PS4Sr (P-1, no. 2) | r2SCAN+rVV10 | single-crystal elastic constant C45: -5.9 GPa | single-crystal elastic constant C46: -0.8 GPa | single-crystal elastic constant C56: -1.9 GPa
In2SSe2 (C2/m, no. 12) | r2SCAN+rVV10 | single-crystal elastic constant C44: 16.7 GPa | single-crystal elastic constant C55: 6.0 GPa | single-crystal elastic constant C66: 12.5 GPa | single-crystal elastic constant C15: -3.1 GPa | single-crystal elastic constant C25: -0.1 GPa | single-crystal elastic constant C35: -5.2 GPa
C24H28Co2 (P-1, no. 2) | r2SCAN+rVV10 | single-crystal elastic constant C11: 18.6 GPa | single-crystal elastic constant C12: 5.9 GPa | single-crystal elastic constant C13: 8.5 GPa | single-crystal elastic constant C22: 24.1 GPa | single-crystal elastic constant C23: 4.5 GPa | single-crystal elastic constant C33: 18.5 GPa
Mg3Pd2Si (magnesium palladium silicide) (C2/m, no. 12) | DFT (r2SCAN) | single-crystal elastic constant C46: -5.1 GPa
Ta14NbAl intermetallic (Cmmm, no. 65) | DFT (r2SCAN) | single-crystal elastic constant C11: 262 GPa | single-crystal elastic constant C12: 160 GPa | single-crystal elastic constant C13: 168 GPa | single-crystal elastic constant C22: 285 GPa | single-crystal elastic constant C23: 134 GPa | single-crystal elastic constant C33: 282 GPa
Sc2MgSnC (scandium magnesium tin carbide) (P4/mmm, no. 123) | DFT (r2SCAN) | single-crystal elastic constant C11: 223 GPa | single-crystal elastic constant C12: 37.4 GPa | single-crystal elastic constant C13: 45.0 GPa | single-crystal elastic constant C33: 185 GPa | single-crystal elastic constant C44: 83.4 GPa | single-crystal elastic constant C66: 85.0 GPa
PdIrO4 (palladium iridium oxide) (P2/m, no. 10) | DFT (r2SCAN) | single-crystal elastic constant C11: 241 GPa | single-crystal elastic constant C12: 116 GPa | single-crystal elastic constant C13: 190 GPa | single-crystal elastic constant C22: 388 GPa | single-crystal elastic constant C23: 150 GPa | single-crystal elastic constant C33: 294 GPa
monoclinic Cu2S3Si | DFT (r2SCAN) | single-crystal elastic constant C44: 35.1 GPa | single-crystal elastic constant C55: 32.8 GPa | single-crystal elastic constant C66: 42.9 GPa | single-crystal elastic constant C15: -12.6 GPa | single-crystal elastic constant C25: 14.4 GPa | single-crystal elastic constant C35: 1.1 GPa
VTe3 (vanadium telluride) (P2_1/c, no. 14) | r2SCAN+rVV10 | single-crystal elastic constant C11: 39.7 GPa | single-crystal elastic constant C12: 16.5 GPa | single-crystal elastic constant C13: 21.0 GPa | single-crystal elastic constant C22: 76.0 GPa | single-crystal elastic constant C23: 24.7 GPa | single-crystal elastic constant C33: 71.1 GPa
Ba8PtGa2 intermetallic (C2/m, no. 12) | r2SCAN+rVV10 | single-crystal elastic constant C44: 7.2 GPa | single-crystal elastic constant C55: 4.2 GPa | single-crystal elastic constant C66: 9.7 GPa | single-crystal elastic constant C15: -0.7 GPa | single-crystal elastic constant C25: -0.1 GPa | single-crystal elastic constant C35: -0.6 GPa
MgZr2Ni2 (P4/mbm) | DFT (r2SCAN) | single-crystal elastic constant C11: 165 GPa | single-crystal elastic constant C12: 99.0 GPa | single-crystal elastic constant C13: 88.4 GPa | single-crystal elastic constant C33: 176 GPa | single-crystal elastic constant C44: 51.0 GPa | single-crystal elastic constant C66: 70.4 GPa
Cl18HLi6Zr6 (P1, no. 1) | DFT (r2SCAN) | single-crystal elastic constant C11: 60.6 GPa | single-crystal elastic constant C12: 13.9 GPa | single-crystal elastic constant C13: 13.4 GPa | single-crystal elastic constant C22: 38.4 GPa | single-crystal elastic constant C23: 14.2 GPa | single-crystal elastic constant C33: 38.3 GPa
Sc2PtGa8 (P4/mmm) | DFT (r2SCAN) | single-crystal elastic constant C11: 159 GPa | single-crystal elastic constant C12: 42.4 GPa | single-crystal elastic constant C13: 69.6 GPa | single-crystal elastic constant C33: 159 GPa | single-crystal elastic constant C44: 37.5 GPa | single-crystal elastic constant C66: 21.7 GPa
SnIrS (P21/c) | DFT (r2SCAN) | single-crystal elastic constant C11: 211 GPa | single-crystal elastic constant C12: 79.3 GPa | single-crystal elastic constant C13: 75.2 GPa | single-crystal elastic constant C22: 273 GPa | single-crystal elastic constant C23: 80.4 GPa | single-crystal elastic constant C33: 227 GPa
CrRh4Ir intermetallic (Cmmm, no. 65) | DFT (r2SCAN) | single-crystal elastic constant C44: 199 GPa | single-crystal elastic constant C55: 212 GPa | single-crystal elastic constant C66: 198 GPa
silver(II) fluoride (Pbcn, no. 60) | r2SCAN+rVV10 | single-crystal elastic constant C44: 33.0 GPa | single-crystal elastic constant C55: 22.9 GPa | single-crystal elastic constant C66: 19.2 GPa
BaLaZn4 (P6/mmm) | DFT (r2SCAN) | single-crystal elastic constant C11: 66.8 GPa | single-crystal elastic constant C12: 45.7 GPa | single-crystal elastic constant C13: 21.2 GPa | single-crystal elastic constant C33: 56.8 GPa | single-crystal elastic constant C44: 3.8 GPa
YSc2Zr3N6 (yttrium scandium zirconium nitride) (C2/m, no. 12) | DFT (r2SCAN) | single-crystal elastic constant C46: 12.0 GPa
Lu3CuO6 (P-1) | DFT (r2SCAN) | single-crystal elastic constant C11: 261 GPa | single-crystal elastic constant C12: 106 GPa | single-crystal elastic constant C13: 128 GPa | single-crystal elastic constant C22: 376 GPa | single-crystal elastic constant C23: 96.2 GPa | single-crystal elastic constant C33: 241 GPa
Ti2Nb2Co intermetallic (I4/mmm, no. 139) | DFT (r2SCAN) | single-crystal elastic constant C11: 220 GPa | single-crystal elastic constant C12: 113 GPa | single-crystal elastic constant C13: 114 GPa | single-crystal elastic constant C33: 220 GPa | single-crystal elastic constant C44: 49.7 GPa | single-crystal elastic constant C66: 55.8 GPa
Sr3VO6 (Cmc21) | DFT (r2SCAN) | single-crystal elastic constant C11: 107 GPa | single-crystal elastic constant C12: 34.4 GPa | single-crystal elastic constant C13: 51.8 GPa | single-crystal elastic constant C22: 85.2 GPa | single-crystal elastic constant C23: 50.9 GPa | single-crystal elastic constant C33: 112 GPa
tungsten pentoxide (P2/m, no. 10) | r2SCAN+U | single-crystal elastic constant C44: 58.9 GPa | single-crystal elastic constant C55: 43.4 GPa | single-crystal elastic constant C66: 60.1 GPa | single-crystal elastic constant C15: 24.4 GPa | single-crystal elastic constant C25: -3.6 GPa | single-crystal elastic constant C35: -45.5 GPa
Hf6Zn6O (hafnium zinc oxide) (Fd-3m, no. 227) | DFT (r2SCAN) | single-crystal elastic constant C11: 226 GPa | single-crystal elastic constant C12: 88.4 GPa | single-crystal elastic constant C44: 67.1 GPa
Ir2ZnB (iridium zinc boride) (Cmcm, no. 63) | DFT (r2SCAN) | single-crystal elastic constant C11: 423 GPa | single-crystal elastic constant C12: 223 GPa | single-crystal elastic constant C13: 144 GPa | single-crystal elastic constant C22: 260 GPa | single-crystal elastic constant C23: 183 GPa | single-crystal elastic constant C33: 533 GPa